[rev-vdW-DF2] adlayer of SiH3 on silicon-terminated RhSi (011) of MnP prototype (lattice constants b < a < c), slab cell with a surface area of 1.58 nm²: Φ(θ = 6.3 nm⁻²) = 4.62 eV, mean atoms-in-molecules (Bader) net charge per adsorbate at 6.3 per square nanometre = 0.08 e, Φ(θ = 7.6 nm⁻²) = 4.94 eV, mean atoms-in-molecules (Bader) net charge per adsorbate at 7.6 per square nanometre = 0.10 e, Φ(θ = 10.1 nm⁻²) = 4.79 eV, mean atoms-in-molecules (Bader) net charge per adsorbate at 10.1 per square nanometre = 0.15 e
[PBE0-D3(BJ)//ωB97X-D3(BJ)] electron attachment to an isolated InCl(NH2) molecule with dissociation into neutral InCl and the NH2⁻ anion (remark: not checked against measurements): 0 K thermochemical limit for the reaction = 0.39 eV